Simulation summary

1. BaPbS₂O₆ (space group P2₁/m, No. 11): PBEsol energy of mixing from PbSO3 and BaSO3 in the Pnma structure 3.150 meV/atom